Calculated properties

| Crystal | Symmetry | System | Functional | Remark | Result | experimental value |
|---|---|---|---|---|---|---|
| Ti2Si2MoC5 | P3m1 | P3m1 order with 12% unlike pairs | DFT-LDA | doubtful: it includes the strain energy of another functional's geometry | heat of formation 0.08 eV atom⁻¹ | - |
| yttrium titanium nitride (Y3TiN) | Pm-3m | - | r2SCAN+SOC | doubtful | magnetization M 0.79 μB per atom | - |
| Ga5N2As2Sb | Cm | - | r2SCAN-L | - | D(E) averaged from about 0.2 eV below to about 0.2 eV above EF 0.092 states/eV per atom | - |
| cementite-type Ni3C | - | - | vdW-DF-cx | doubtful: it includes the strain energy of another functional's geometry | heat of formation 0.03 eV atom⁻¹ | Ni3C (R-3c): formation enthalpy 9 kcal/mol (298 K) |